DFT results

the reaction CHCHO* + O* → CHCO* + OH* on Mo(111) by harmonic transition-state theory on RPBE//rev-vdW-DF2 => log10 of the forward rate constant in s⁻¹ at 200 °C, per site at unit coverages -2.1, log10 of the forward rate constant in s⁻¹ at 300 °C, per site at unit coverages 0.5, log10 of the forward rate constant in s⁻¹ at 400 °C, per site at unit coverages 2.3, log10 of the backward rate constant in site⁻¹ s⁻¹ at 300 °C and unit coverages 1.8